compound & symmetry & system & theory & remark & (A∥ − A_iso)/2 for ¹⁰⁷Ag [MHz] \\
\hline
quartz (silica) & P3_221, no. 154 & Ag_i defect, charge 0, spin 1/2, about C2 symmetry, nucleus: Ag with 4 O at 2.36 to 2.58 Å and 1 Si at 2.46 Å, part of the defect and with the most spin & HSE06 & transition-metal guests' couplings missed their lab check; this charge is never the stable one; the orbital term is left out, and may be large & -7.23 \\
zinc oxide & - & Ag_Zn defect, charge +1, spin 1, about Cs symmetry, nucleus: Ag with 4 O at 2.08 to 2.13 Å, part of the defect and with the most spin & HSE06 & transition-metal guests' couplings missed their lab check; the orbital term is left out, and may be large & -4.08 \\